DFT results

With rev-vdW-DF2, we obtain for an ordered monolayer of the thiol C12H10S (R-SH → RS* + ½ H2, R = biphenyl-4-yl) on clean Cu(100) (3.94 molecules per nm², 2 per cell) (remark: not checked against measurements) a Φ_bare of 4.82 eV.